Calculated properties

crystal; symmetry; method; result
SnGeS2; Pm; r²SCAN+rVV10; "hole density of states mass 0.61 m_e; effective density of valence states at 300 K 1.2e+19 per cm³; distance to the next valence band 1.38 eV"
Br8Na2OsTl; P2/m, No. 10; r²SCAN+rVV10; "hole density of states mass 4.8 m_e; effective density of valence states at 300 K 2.6e+20 per cm³; distance to the next valence band of its spin 0.26 eV"
CdCl4Co; C2/m, No. 12; r²SCAN+U+rVV10; "hole density of states mass 4.8 m_e; effective density of valence states at 300 K 2.7e+20 per cm³; distance to the next valence band of its spin 0.00 eV"
Br3PaS; C2/m, No. 12; r²SCAN+rVV10; "hole density of states mass 4.3 m_e; effective density of valence states at 300 K 2.2e+20 per cm³; distance to the next valence band 0.00 eV"
LaPI; C2/m; r²SCAN+rVV10; "hole density of states mass 2.7 m_e; effective density of valence states at 300 K 1.1e+20 per cm³; distance to the next valence band 0.16 eV"
BrErH2O2; P21/m, No. 11; r²SCAN+rVV10; "hole density of states mass 2.6 m_e; effective density of valence states at 300 K 1e+20 per cm³; distance to the next valence band 0.02 eV"
AgI4La; C2/m, No. 12; r²SCAN+rVV10; "hole density of states mass 1.5 m_e; effective density of valence states at 300 K 4.6e+19 per cm³; distance to the next valence band 0.39 eV"
β-titanium hydrogen phosphate; -; r²SCAN+rVV10; "hole density of states mass 7.9 m_e; effective density of valence states at 300 K 5.5e+20 per cm³; distance to the next valence band 0.00 eV"
C4H5CdN2O4P; P21/c, No. 14; r²SCAN+rVV10; "hole density of states mass 2.7 m_e; effective density of valence states at 300 K 1.1e+20 per cm³; distance to the next valence band 0.06 eV"
TlHg2TcCl8; P-1; r²SCAN+rVV10; "hole density of states mass 5.9 m_e; effective density of valence states at 300 K 3.6e+20 per cm³; distance to the next valence band of its spin 0.61 eV"
TlAcI4; C2/m; r²SCAN+rVV10; "hole density of states mass 2.1 m_e; effective density of valence states at 300 K 7.7e+19 per cm³; distance to the next valence band 0.50 eV"
HNbO5Ti; Pnma, No. 62; r²SCAN+rVV10; "hole density of states mass 11 m_e; effective density of valence states at 300 K 8.9e+20 per cm³; distance to the next valence band 0.00 eV"
C8H7O2RbTe; P21/c, No. 14; r²SCAN+rVV10; "hole density of states mass 4.0 m_e; effective density of valence states at 300 K 2e+20 per cm³; distance to the next valence band 0.00 eV"
CI2N2Sr2; C2/m, No. 12; r²SCAN+rVV10; "hole density of states mass 2.6 m_e; effective density of valence states at 300 K 1e+20 per cm³; distance to the next valence band 0.00 eV"
HgS3TlY; Cmcm, No. 63; r²SCAN+rVV10; "hole density of states mass 1.5 m_e; effective density of valence states at 300 K 4.4e+19 per cm³; distance to the next valence band 0.31 eV"
LiH2I; Cmcm; r²SCAN+rVV10; "hole density of states mass 3.3 m_e; effective density of valence states at 300 K 1.5e+20 per cm³; distance to the next valence band 0.13 eV"
Ag2Cl5Cu2; P21/m, No. 11; r²SCAN+rVV10; "hole density of states mass 2.0 m_e; effective density of valence states at 300 K 7.3e+19 per cm³; distance to the next valence band of its spin 0.19 eV"
C3H4KN7O; P21, No. 4; r²SCAN+rVV10; "hole density of states mass 8.1 m_e; effective density of valence states at 300 K 5.8e+20 per cm³; distance to the next valence band 0.00 eV"
NaNb2PS10; C2/c; r²SCAN+rVV10; "hole density of states mass 9.1 m_e; effective density of valence states at 300 K 6.9e+20 per cm³; distance to the next valence band 0.00 eV"
PtS4Sn; P2/m, No. 10; r²SCAN+rVV10; "hole density of states mass 2.3 m_e; effective density of valence states at 300 K 8.9e+19 per cm³; distance to the next valence band 0.06 eV"
C4H6CdClN2O4P; P-1, No. 2; r²SCAN+rVV10; "hole density of states mass 4.2 m_e; effective density of valence states at 300 K 2.2e+20 per cm³; distance to the next valence band 0.01 eV"
F6PtSn; C2/m, No. 12; r²SCAN+rVV10; "hole density of states mass 12 m_e; effective density of valence states at 300 K 1.1e+21 per cm³; distance to the next valence band 0.20 eV"
Bi3InSe6; P21/m; r²SCAN+rVV10; "hole density of states mass 1.6 m_e; effective density of valence states at 300 K 5e+19 per cm³; distance to the next valence band 0.09 eV"
SrNi2Te3O8Cl2; P21/c; r²SCAN+U+rVV10; "hole density of states mass 5.8 m_e; effective density of valence states at 300 K 3.5e+20 per cm³; distance to the next valence band of its spin 0.00 eV"